Formula	Space group	Case	Functional	Result
wolframite-type ScTaO4	P2/c	temperature: 300	r²SCAN	lattice thermal conductivity along the most conductive direction at 300 K (BTE, r2SCAN) 11.90 W/mK; mean κ_lat at 300 K with no phonon–isotope scattering (r2SCAN phonon BTE) 9.46 W/mK; 4ph scattering rate Γ_4ph normalised by the total rate for heat-carrying modes at 300 K (BTE with r2SCAN force constants) 3.2 %; thermal-conductivity-weighted median phonon mean free path at 300 K from r2SCAN BTE calculations 41.9 nm; a-axis lattice thermal conductivity at 300 K (r2SCAN, phonon BTE) 9.74 W/mK; r2SCAN lattice thermal conductivity κL in the b direction at 300 K from the phonon Boltzmann equation 6.75 W/mK
Ti₃LiN₄	#65	-	r²SCAN	total magnetic moment per atom 0.00 μB/atom
VMg₂N₃	#36	-	r²SCAN	lattice thermal conductivity along the most conductive direction at 300 K (BTE, r2SCAN) 37.64 W/mK
Al₂Mg₃S₆	#146	-	HSE06	calculated minimum direct band gap 4.13 eV
As₃Se₂	#166	-	optB86b-vdW	V/N 22.1 Å³/atom
SnSc₂Te₄	#12	-	r²SCAN	total magnetic moment per atom 0.00 μB/atom
Cu₂Pd₅La₅	#12	-	r²SCAN	width of the photon-energy interval showing hyperbolic behaviour 0.00 eV; C* (CIE L*C*h) 7; CIE 1976 lightness (L*) 74; CIELAB a* 4; b* 5; minimum ħω_p over polarizations 2.24 eV
CrVO4-type gallium orthophosphate	-	-	r2SCAN+U	compression modulus 123 GPa